Calculated properties

compound & space group & method & electric field gradient V$_{zz}$ at Sb [×10²¹ V/m²] & EFG asymmetry parameter η at the Sb site & size of the Sb NMR quadrupolar coupling C$_Q$ [MHz] & highest Sb NQR frequency [MHz] \\
\hline
Tl$_3$Er$_2$SbS$_6$ & C2/m & r²SCAN+rVV10 & -2.64 & 0.00 & 34.7 & 10.4 \\